Calculated properties

| compound | system | theory | remark | ΔBE(Hf 4f7/2) vs. the substrate peak [eV] | initial-state term of ΔEB(Hf 4f7/2) relative to the substrate line [eV] | Hf 4f7/2 core-level shift from the substrate line (final-state part only) [eV] |
|---|---|---|---|---|---|---|
| hydroxylated m-HfO2(-111) slab with 2.3 singly coordinated and 2.3 bridge-bonded OH groups per nm² of surface | Hf atom (in C4H13HfN2O; bonded to O and 2 N, and to 2 O of the surface) of the adsorbed product of the step O-Hf(NMe2)3* + H2O → O-Hf(NMe2)2(OH)* + HNMe2 (earlier: Hf(NMe2)4 binds at O-H and loses NMe2 as HNMe2), at a coverage of 0.76/nm² | r2SCAN ΔSCF on r2SCAN+rVV10 geometries | its lab check passed, but had no case like this; the product may have lower forms; less sure for a transition metal in a compound | -0.39 | -0.61 | 0.22 |